Relaxed structures from a DFT study of interstitial Cl in amorphous Ga-Zn oxide (Ga:Zn = 1:2)

They can include metastable forms and reference structures, such as a clean host or a free molecule. Learned potentials proposed many of the starting structures, and made any amorphous part.

A periodic cell (ClGa24O84Zn48, charge -1), relaxed in r2SCAN:
157
Lattice="12.6194 0 0 0 12.6194 0 0 0 12.6194" pbc="T T T"
O 3.092 0.014 0.039
O 3.148 3.302 0.241
O 8.415 12.237 0.227
Ga 9.907 0.665 0.283
Zn 2.015 1.734 0.272
Zn 11.768 10.354 0.252
Zn 3.517 7.467 0.368
O 1.74 8.512 0.376
O 6.744 9.459 0.431
Ga 2.494 10.827 0.373
Cl 9.624 5.317 0.574
Zn 7.672 7.694 0.871
Zn 4.772 0.532 0.967
O 9.443 8.658 1.047
Zn 8.398 10.459 0.974
O 12.165 3.729 1.107
O 2.288 6.017 1.144
Ga 6.054 3.633 1.447
Ga 5.169 9.747 1.366
O 11.797 7.147 1.583
Ga 1.059 7.283 1.621
O 0.877 1.114 1.717
Ga 3.129 4.497 1.674
O 10.357 1.446 1.89
O 4.918 5.037 1.884
O 5.37 2.016 2.001
Ga 12.065 2.175 2.077
O 4.47 8.187 2.087
O 11.871 9.942 2.077
Zn 11.385 5.227 2.231
O 2.233 10.872 2.201
O 5.223 11.441 2.151
Ga 10.748 8.556 2.408
O 7.501 3.841 2.561
O 7.389 6.989 2.687
O 8.117 10.432 2.901
Zn 1.621 12.6 3.022
Zn 5.406 6.457 3.144
Zn 0.882 9.824 3.087
O 2.809 3.62 3.231
Zn 6.853 11.902 3.15
O 7.992 0.723 3.272
Ga 8.068 5.374 3.425
O 1.515 7.776 3.387
Zn 4.213 2.324 3.529
O 9.866 5.382 3.629
Ga 9.741 1.137 3.678
O 0.082 5.296 3.714
Zn 8.028 8.588 3.653
O 3.361 0.639 3.803
Zn 3.446 8.374 3.833
Zn 4.051 11.46 3.819
Zn 7.357 2.408 3.862
O 11.97 2.548 3.861
Zn 1.038 3.623 3.988
O 10.027 8.782 4.092
Zn 9.493 10.832 4.249
O 10.666 12.289 4.179
Zn 10.705 3.905 4.511
O 6.71 5.434 4.752
Ga 0.728 6.648 4.765
O 4.418 7.013 4.843
O 6.558 8.852 4.82
O 3.332 10.025 4.84
O 9.196 2.525 4.86
O 0.351 9.689 4.891
O 1.228 12.145 4.943
O 5.736 2.275 5
O 5.786 11.832 5.013
Zn 2.276 1.062 5.458
Zn 11.98 12.289 5.547
O 1.626 2.839 5.691
Zn 6.218 7.151 5.696
Zn 11.348 9.04 5.65
Ga 1.78 10.34 5.794
Ga 6.644 10.358 5.812
O 1.955 5.878 5.884
O 8.426 10.819 5.919
Ga 5.456 0.75 6.043
Zn 6.119 3.991 5.961
O 12.128 7.305 6.051
Zn 2.762 4.245 6.285
O 11.117 4.024 6.428
Zn 3.357 7.088 6.528
O 11.096 10.716 6.705
O 3.744 0.911 6.779
Zn 12.585 2.787 6.766
Zn 9.331 3.223 6.806
O 12.09 0.962 6.946
Zn 11.269 5.854 7
O 2.119 8.581 7.042
O 4.436 3.826 7.117
O 7.605 4.042 7.208
O 7.171 7.158 7.373
O 6.154 9.952 7.527
Ga 9.396 10.682 7.481
O 1.646 11.067 7.524
O 6.267 0.507 7.677
Ga 0.672 7.874 8.041
Ga 7.859 5.6 8.15
Zn 2.88 12.377 8.093
O 9.703 5.823 8.186
Zn 12.428 10.95 8.248
Zn 10.886 0.655 8.346
Zn 3.917 2.352 8.331
O 4.004 6.572 8.251
Zn 7.968 0.816 8.406
O 0.993 3.224 8.428
Ga 7.174 8.685 8.44
O 9.573 2.149 8.472
O 0.019 6.2 8.463
O 8.96 9.221 8.546
Zn 4.969 4.979 8.625
O 12.041 9.088 8.608
Zn 2.81 9.678 8.639
O 9.351 12.127 8.576
Zn 5.736 11.474 8.667
O 3.885 11.141 9.335
Ga 0.632 4.735 9.393
O 2.903 1.13 9.474
Zn 1.009 1.648 9.486
O 12.448 12.521 9.495
O 6.585 5.532 9.556
O 1.827 8.363 9.697
Zn 10.517 8.619 9.683
Ga 10.299 5.468 9.91
Zn 2.993 6.835 9.86
O 4.679 3.371 9.96
O 6.181 8.453 9.98
Ga 9.154 2.567 10.225
O 7.502 1.684 10.257
O 8.88 4.34 10.315
O 6.69 11.219 10.279
O 11.716 4.388 10.393
O 2.058 5.207 10.367
Ga 5.944 6.823 10.748
O 9.984 7.064 10.671
Zn 3.824 12.571 10.804
Ga 5.928 2.468 10.978
Zn 0.851 8.916 11.245
Zn 3.41 4.285 11.262
Zn 5.801 9.879 11.254
Ga 0.041 12.503 11.338
O 4.226 6.561 11.396
Zn 7.246 12.591 11.392
O 0.593 1.678 11.46
O 11.566 9.021 11.513
O 10.175 1.998 11.627
O 5.404 0.835 11.681
Zn 7.803 4.929 11.756
O 1.042 10.967 11.816
Zn 11.789 3.188 11.925
O 7.001 6.566 12.186
O 6.55 3.559 12.305
Zn 10.611 7.534 12.409
O 4.104 9.962 12.444
O 11.236 12.123 12.396

A periodic cell (ClGa24O84Zn48, charge -1), relaxed in HSE06:
157
Lattice="12.6194 0 0 0 12.6194 0 0 0 12.6194" pbc="T T T"
O 3.091 0.028 0.041
O 3.112 3.277 0.25
O 8.426 12.232 0.22
Ga 9.908 0.665 0.281
Zn 1.98 1.706 0.298
Zn 11.778 10.368 0.258
Zn 3.512 7.487 0.385
O 1.73 8.511 0.399
O 6.734 9.457 0.439
Ga 2.497 10.852 0.385
Cl 9.627 5.333 0.573
Zn 7.669 7.69 0.872
Zn 4.782 0.525 0.967
O 9.443 8.66 1.046
Zn 8.391 10.454 0.972
O 12.144 3.714 1.102
O 2.287 6.016 1.141
Ga 6.045 3.636 1.448
Ga 5.162 9.757 1.364
O 11.797 7.153 1.584
Ga 1.057 7.268 1.629
O 0.85 1.108 1.741
Ga 3.123 4.496 1.661
O 10.347 1.439 1.891
O 4.909 5.033 1.883
O 5.359 2.024 1.993
Ga 12.045 2.175 2.083
O 4.471 8.207 2.096
O 11.866 9.944 2.078
Zn 11.386 5.226 2.229
O 2.223 10.882 2.203
O 5.223 11.442 2.157
Ga 10.748 8.558 2.399
O 7.488 3.847 2.555
O 7.389 6.987 2.688
O 8.117 10.433 2.898
Zn 1.616 12.596 3.035
Zn 0.881 9.807 3.08
O 2.808 3.615 3.213
Zn 5.403 6.451 3.152
Zn 6.856 11.892 3.164
O 7.981 0.726 3.253
Ga 8.066 5.373 3.416
O 1.514 7.778 3.383
Zn 4.207 2.318 3.52
O 9.859 5.36 3.616
Zn 8.035 8.589 3.647
Ga 9.721 1.131 3.672
O 0.112 5.302 3.671
O 3.357 0.637 3.816
Zn 7.352 2.406 3.849
Zn 3.447 8.373 3.841
Zn 4.055 11.461 3.824
O 11.966 2.562 3.857
Zn 1.04 3.628 3.982
O 10.029 8.789 4.076
Zn 9.503 10.824 4.24
O 10.653 12.3 4.181
Zn 10.686 3.89 4.518
O 6.713 5.431 4.746
Ga 0.72 6.641 4.75
O 6.583 8.853 4.831
O 3.323 10.031 4.842
O 9.184 2.512 4.858
O 4.429 7.025 4.855
O 0.362 9.693 4.892
O 5.74 2.268 5.002
O 5.795 11.825 5.02
O 1.222 12.153 4.956
Zn 2.278 1.068 5.464
Zn 11.97 12.299 5.546
Zn 11.365 9.025 5.643
O 1.621 2.844 5.694
Zn 6.237 7.151 5.692
Ga 1.775 10.36 5.788
Ga 6.662 10.357 5.812
O 1.964 5.879 5.851
O 8.436 10.826 5.913
Ga 5.464 0.745 6.038
Zn 6.122 3.987 5.961
O 12.078 7.268 5.975
Zn 2.759 4.248 6.278
O 11.105 4.029 6.427
Zn 3.34 7.087 6.534
O 11.105 10.709 6.702
O 3.754 0.899 6.774
Zn 12.574 2.788 6.766
Zn 9.328 3.227 6.813
O 12.076 0.964 6.951
Zn 11.259 5.866 7.001
O 4.434 3.827 7.115
O 2.112 8.574 7.067
O 7.603 4.05 7.209
O 7.188 7.157 7.374
O 6.181 9.952 7.524
Ga 9.408 10.687 7.467
O 1.661 11.065 7.521
O 6.263 0.508 7.676
Ga 0.71 7.89 8.122
Zn 2.897 12.37 8.096
Ga 7.857 5.601 8.153
O 9.699 5.811 8.201
Zn 12.44 10.951 8.234
Zn 3.959 2.321 8.308
O 3.989 6.563 8.255
Zn 10.877 0.659 8.353
Zn 7.964 0.816 8.41
O 0.947 3.225 8.445
O 0.043 6.21 8.442
Ga 7.205 8.686 8.428
O 9.561 2.149 8.48
O 8.981 9.23 8.53
Zn 4.961 4.979 8.627
O 12.054 9.093 8.618
Zn 2.821 9.675 8.64
O 9.345 12.126 8.559
Zn 5.749 11.46 8.667
O 3.892 11.143 9.331
Ga 0.62 4.748 9.389
O 2.904 1.133 9.467
Zn 1.008 1.641 9.482
O 12.442 12.519 9.494
O 6.576 5.538 9.55
O 1.84 8.363 9.725
Zn 10.522 8.639 9.691
Ga 10.284 5.473 9.926
Zn 3.018 6.827 9.891
O 4.686 3.334 9.953
O 6.246 8.461 9.976
Ga 9.148 2.568 10.228
O 7.503 1.685 10.263
O 8.88 4.336 10.333
O 2.077 5.18 10.344
O 6.679 11.228 10.291
O 11.72 4.425 10.41
Ga 5.965 6.842 10.743
O 10.004 7.075 10.669
Zn 3.826 12.575 10.806
Ga 5.939 2.461 10.988
Zn 3.307 4.088 11.193
Zn 0.861 8.925 11.275
Zn 5.82 9.863 11.256
Ga 0.033 12.501 11.331
O 4.255 6.715 11.394
Zn 7.251 12.593 11.395
O 0.588 1.67 11.457
O 11.573 9.034 11.52
O 10.168 1.995 11.623
O 5.408 0.835 11.684
Zn 7.802 4.918 11.777
O 1.045 10.981 11.83
Zn 11.779 3.19 11.917
O 7.025 6.569 12.17
O 6.54 3.556 12.309
Zn 10.616 7.548 12.408
O 11.235 12.129 12.39
O 4.102 10 12.454
